Calculations on BaTa2As2O11 in R-3m with MACE-MPA-0+D3(BJ) (machine-learned potential) yield a polycrystalline shear modulus in the Voigt-Reuss-Hill approximation of 43.73 GPa, an E_VRH of 110.5 GPa, a stiffness matrix element C11 of 174.4 GPa, a stiffness matrix element C12 of 75.98 GPa, a stiffness matrix element C13 of 40.94 GPa and a stiffness matrix element C33 of 90.48 GPa.

With PET-OMat-S (machine-learned potential), we obtain for Sc4As3Te in P63/mmc a polycrystalline shear modulus in the Voigt-Reuss-Hill approximation of 47.89 GPa, an E_VRH of 119.0 GPa, a stiffness matrix element C11 of 134.5 GPa, a stiffness matrix element C12 of 44.89 GPa, a stiffness matrix element C13 of 53.51 GPa and a stiffness matrix element C33 of 121.5 GPa.

With MACE-MPA-0 (machine-learned potential), we obtain for Au2SiO3 in Cc a polycrystalline shear modulus in the Voigt-Reuss-Hill approximation of 17.52 GPa, an E_VRH of 48.83 GPa, a highest Γ-point phonon frequency of the simulation cell of 961.9 cm-1, a ν (Hill average) of 0.394, a longitudinal acoustic velocity (polycrystalline average) of 3.391 km/s and a v_t (polycrystal) of 1.421 km/s.

Calculations on Zr6Cu2PN in C2/m with PET-OMAD-S (machine-learned potential) yield a polycrystalline shear modulus in the Voigt-Reuss-Hill approximation of 51.83 GPa, an E_VRH of 136.4 GPa, a highest Γ-point phonon frequency of the simulation cell of 510.5 cm-1, an E_mix (ref. Zr3CuN and Zr3CuP, both Cmcm) of 20.17 meV atom⁻¹, a ν (Hill average) of 0.316 and a longitudinal acoustic velocity (polycrystalline average) of 5.323 km/s.

With PET-OMAD-S (machine-learned potential), we obtain for GaAl3N2P2 in P3m1 a polycrystalline shear modulus in the Voigt-Reuss-Hill approximation of 49.49 GPa, an E_VRH of 129.2 GPa, a stiffness matrix element C11 of 162.4 GPa, a stiffness matrix element C12 of 75.80 GPa, a stiffness matrix element C13 of 74.11 GPa and a stiffness matrix element C33 of 234.7 GPa.

Calculations on Al2SiS in I-42d with HSE06 hybrid DFT yield a polycrystalline shear modulus in the Voigt-Reuss-Hill approximation of 38.10 GPa, an E_VRH of 97.04 GPa, a stiffness matrix element C11 of 102.9 GPa, a stiffness matrix element C12 of 58.44 GPa, a stiffness matrix element C13 of 52.10 GPa and a stiffness matrix element C33 of 111.3 GPa.

Calculations on HfZrNi2Ge2 in Pmn2_1 with PET-OMat-S (machine-learned potential) yield a polycrystalline shear modulus in the Voigt-Reuss-Hill approximation of 60.38 GPa, an E_VRH of 159.8 GPa, a highest Γ-point phonon frequency of the simulation cell of 277.8 cm-1, an E_mix (ref. HfNiGe and ZrNiGe, both Pnma) of 0.552 meV atom⁻¹, a ν (Hill average) of 0.323 and a longitudinal acoustic velocity (polycrystalline average) of 4.935 km/s.

Calculations on Nb3W3Ga2 in R32 with SevenNet-l3i5 (machine-learned potential) yield a polycrystalline shear modulus in the Voigt-Reuss-Hill approximation of 66.03 GPa, an E_VRH of 178.4 GPa, a highest Γ-point phonon frequency of the simulation cell of 239.5 cm-1, an E_mix (ref. W3Ga and Nb3Ga, both Pm-3n) of -89.89 meV atom⁻¹, a ν (Hill average) of 0.351 and a longitudinal acoustic velocity (polycrystalline average) of 4.869 km/s.

Calculations on InGa3TeSe2S in Pm with PET-OMAD-S+D3(BJ) (machine-learned potential) yield a polycrystalline shear modulus in the Voigt-Reuss-Hill approximation of 18.30 GPa, an E_VRH of 46.46 GPa, a highest Γ-point phonon frequency of the simulation cell of 317.3 cm-1, an E_mix (ref. In4TeSe2S and Ga4TeSe2S, both Pm) of 24.54 meV atom⁻¹ and a ν (Hill average) of 0.270.

With DFT-LDA, we obtain for Ba6SnGeO2 in Fm-3m a polycrystalline shear modulus in the Voigt-Reuss-Hill approximation of 28.27 GPa, an E_VRH of 70.38 GPa, a highest Γ-point phonon frequency of the simulation cell of 314.4 cm-1, a ν (Hill average) of 0.245, a longitudinal acoustic velocity (polycrystalline average) of 3.772 km/s and a v_t (polycrystal) of 2.193 km/s.

With MACE-MPA-0 (machine-learned potential), we obtain for SrCa3AgPd3 in Pmm2 a polycrystalline shear modulus in the Voigt-Reuss-Hill approximation of 18.49 GPa, an E_VRH of 48.72 GPa, a highest Γ-point phonon frequency of the simulation cell of 182.6 cm-1, an E_mix (ref. SrCa3Pd4 and SrCa3Ag4, both P4/mmm) of 0.549 meV atom⁻¹, a ν (Hill average) of 0.317 and a longitudinal acoustic velocity (polycrystalline average) of 3.533 km/s.

Calculations on Si8Ge5CSn2 in Pm with PET-OMat-S (machine-learned potential) yield a polycrystalline shear modulus in the Voigt-Reuss-Hill approximation of 36.20 GPa, an E_VRH of 92.67 GPa, a highest Γ-point phonon frequency of the simulation cell of 552.8 cm-1, an E_mix (ref. Si4C3Sn and Si4Ge3Sn, both R3m) of 108.7 meV atom⁻¹, a ν (Hill average) of 0.280 and an estimated Vickers hardness (empirical correlation) of 5.466 GPa.